Calculated properties

Q: What does HSE06 give for Re on the Ga site (ReGa) in β-Ga2O3 (4i lattice site, nearest-neighbour shell of 6 O atoms, mean separation 2.00 Å) (remark: spin-orbit coupling matters here, and is left out; less sure for a partly filled d or f shell; the host's gap may be too narrow)?
A: The (3+/2+) CTL above the VBM is 1.06 eV, the (3+/2+) CTL below the CBM is 3.17 eV, the (2+/1+) CTL above the VBM is 1.78 eV and the (2+/1+) CTL below the CBM is 2.45 eV.

Task: estimate the ωB97M-V//ωB97X-D3(BJ) result for the gas-phase dissociation SnMe3(NC4H8)⁺ → SnMe2(NC4H8)⁺ + CH3 (ligand: pyrrolidino) (remark: not checked against measurements).
Answer: 0 K dissociation energy 2.01 eV

Q: What does r2SCAN give for an O atom (bonded to 2 Ga and 1 Zn; 1.80 Å from the defect) at interstitial H (charge -1; as a hydroxyl; nearest metals Zn at 2.5 Å, Zn at 2.5 Å, In at 2.6 Å, Ga at 2.7 Å and Ga at 2.9 Å) in low-density amorphous structure of InGaZnO4 at 5.53 grams per cubic centimetre (remark: not checked against measurements; a learned potential made the glass; metals trap two of the electrons, and in HSE06 such forms are almost never as stable as charge +1; without the cell's charged background, about 0.2 eV higher per unit of positive charge; with the core hole its sign may differ)?
A: The initial-state oxygen 1s core-electron binding energy minus its mean value in the film without defects is 0.55 eV and the O 1s binding energy shift without final-state effects, relative to the same atom in the absence of the defect is 0.27 eV.

Q: What does r²SCAN with HSE06 band edges give for P on the F site (PF) in fluorite CaF2 (remark: an unsure finite-size correction; the carriers may be the host's own; a charge may not be stable; the host's gap may be too narrow)?
A: The (6+/4+) CTL above the VBM is 1.53 eV and the (6+/4+) CTL below the CBM is 7.91 eV.

Task: estimate the r²SCAN+rVV10 result for the reaction O-H* + Hf(NMe2)4 → O-Hf(NMe2)3* + HNMe2 (Hf(NMe2)4 = tetrakis(dimethylamido)hafnium) at a full inhibitor layer of bis(dimethylamino)dimethylsilane (bound by SiMe2(NMe2)2 + H* → SiC4H12N* + C2H7N; 2.0 per nm²) on amorphous TiO2 surface with an OH density of 4.1 nm⁻² (1.46 nm² periodic slab model) (remark: not checked against measurements; one patch of a glass that a learned potential made).
Answer: E(adsorbed products) − E(separated reactants) -1.59 eV and ΔE, separated reactants → separated products -0.98 eV

Q: What does r²SCAN+rVV10 give for the reaction O(surface) + 2 HF(g) → 2 F(surface) + H2O(g) on fluorinated (111) surface of MgO bearing 13.1 bridging F per nm², following replacement of 1.1 O per nm² by 2 F apiece (in-plane supercell area: 0.92 nm2) (remark: not checked against measurements; a rebuilt layer, which a real surface needn't reach)?
A: The integral reaction energy at this coverage, averaged from zero coverage is -0.11 eV.

Task: estimate the RPBE result for the (131) twin in C54 TiSi2 (a < b < c) (remark: not checked against measurements).
Answer: ideal work of separation 2.66 J m⁻²

Q: What does ωB97M-V/C-PCM//B3LYP-D4 give for the NH3-assisted reaction of H2O with Si(SiH3)3-H (Si cluster model) that breaks the Si–H bond in aqueous solution (3 added explicit waters, c(etchant) = 1 mol/L, along the associative path) (remark: this method missed its lab check)?
A: The activation free energy at 25 °C (largest rise from the reactants or any earlier minimum) is 114.7 kJ/mol and the log10 of the per-bond transition state theory rate in s⁻¹ at 25 °C in 1 M etchant is -7.3.